## Ge$_2$Sb$_4$SeTe$_7$ (space group Cm), -0.8% uniaxial strain along [010]
r2SCAN+rVV10 results
longest distance from Te to its first shell of neighbours: 3.327 Å
mean transverse strain: 0.279 %